Calculated properties

According to TASK, an interstitial C atom close to the interface between SiO2 and 4H-SiC(1-100) (1.0 Å into the amorphous SiO2 from interface 2, bonded to 1 C + 1 O at charge +2, bonded to 1 C + 1 O + 1 Si at charge -2) (remark: one site in one model; one charge is only metastable; not converged with the cell's size; the same calculation in HSE06 missed its lab check) has an ε(-1/-2) − E_VBM, 4H-SiC of 3.83 eV.